[r²SCAN] Mo [Im-3m, no. 229], ordered substitutional alloy with Bi occupying 1/16 of the Mo sites, neutral Mo15Bi supercell, space group Pm-3m, uniaxial tension along [100], transverse stresses relaxed: relative change in volume ΔV/V_0 under 1% tensile strain = 0.4 %, relative change in volume ΔV/V_0 under 2.5% tensile strain = 1.0 %, relative change in volume ΔV/V_0 under 5% tensile strain = 2.0 %, relative change in volume ΔV/V_0 under 7.5% tensile strain = 2.9 %, relative change in volume ΔV/V_0 under 10% tensile strain = 3.6 %, relative change in volume ΔV/V_0 under 12.5% tensile strain = 4.2 %
[r²SCAN] CoSi [P213], B20 structure, in shear on (001) along [010], other stresses relaxed: volume strain ε_V under 1.4% applied shear strain = 0.0 %, volume strain ε_V under 3.5% applied shear strain = 0.1 %, volume strain ε_V under 7% applied shear strain = 0.2 %, volume strain ε_V under 10.5% applied shear strain = 0.5 %, volume strain ε_V under 14% applied shear strain = 0.9 %, volume strain ε_V under 15.8% applied shear strain = 1.1 %
[r²SCAN] cubic AlAs [F-43m, no. 216], uniaxial tension along [100] superimposed on a constant hydrostatic tensile stress of 2 GPa, other stress components relaxed, stress and strain relative to the hydrostatic state: relative change in volume ΔV/V_0 under 1% tensile strain = 0.4 %, relative change in volume ΔV/V_0 under 2.5% tensile strain = 1.0 %, relative change in volume ΔV/V_0 under 5% tensile strain = 2.1 %, relative change in volume ΔV/V_0 under 7.5% tensile strain = 3.4 %, relative change in volume ΔV/V_0 under 10% tensile strain = 4.6 %, relative change in volume ΔV/V_0 under 12.5% tensile strain = 6.2 %
[r²SCAN] rhombohedral GeTe [R3m, no. 160], polar rhombohedral, (11-20) plane sheared in the [-1101] direction, all other stresses relaxed to zero (remark: the structure may change to another form before the highest stress): volume strain ε_V under 12.2% applied shear strain = 5.3 %, volume strain ε_V under 14% applied shear strain = 6.9 %
[r²SCAN] Ge [Fd-3m, no. 227], ordered substitutional alloy with Ga occupying 1/16 of the Ge sites, F-43m Ge15Ga cell, zero net charge, (111)[11-2] shear deformation with all other strains free to relax: volume strain ε_V under 21% applied shear strain = -0.6 %, volume strain ε_V under 24.5% applied shear strain = -1.0 %, volume strain ε_V under 28% applied shear strain = -1.4 %, volume strain ε_V under 31.5% applied shear strain = -1.9 %, volume strain ε_V under 35% applied shear strain = -2.6 %
[r²SCAN] RuO2 [P42/mnm], rutile-type structure, in tension along [100], other stresses relaxed (remark: run without spin, though a magnetic state lies lower at the highest stress; past the first instability in r2SCAN): relative change in volume ΔV/V_0 under 32.5% tensile strain = 6.7 %
[r²SCAN] cubic AlCo [Pm-3m, no. 221], sheared along [001] on (110) with all other stress components relaxed to a constant 2 GPa hydrostatic tension, stress and strain in excess of their hydrostatic values (remark: run without spin, though a magnetic state lies lower at the highest stress): volume strain ε_V under 1.4% applied shear strain = 0.0 %, volume strain ε_V under 3.5% applied shear strain = 0.1 %, volume strain ε_V under 7% applied shear strain = 0.4 %, volume strain ε_V under 10.5% applied shear strain = 0.9 %, volume strain ε_V under 14% applied shear strain = 1.5 %, volume strain ε_V under 17.5% applied shear strain = 2.3 %
[r²SCAN] cubic InAs [F-43m, no. 216], under (111)[11-2] shear, all other stress components relaxed: volume strain ε_V under 1.4% applied shear strain = 0.0 %, volume strain ε_V under 3.5% applied shear strain = 0.0 %, volume strain ε_V under 7% applied shear strain = -0.1 %, volume strain ε_V under 10.5% applied shear strain = -0.3 %, volume strain ε_V under 14% applied shear strain = -0.6 %, volume strain ε_V under 17.5% applied shear strain = -0.9 %